Calculated properties

Be1 Os1 Si1 (Fdd2), ion: H, by: interstitial, charge: 1, directions: 1 by a learned potential (on structures that it relaxed and DFT didn't) → migration barrier for interstitial H⁺ along the easiest path, by a learned potential 0.38 eV